Simulation summary

At the DFT (PBEsol) level, diffusion of the interstitial O along the coincidence interface of Al3Sc(111) with N-terminated WC-type TaN(0001) (1:4 supercell match, relative rotation 0°, with the strain (-1.6% and -1.6%) applied to TaN) (remark: the same calculation in r2SCAN missed its lab check; an idealized interface) shows a segregation energy relative to the same defect in bulk Al3Sc (negative = favourable) of -1.04 eV.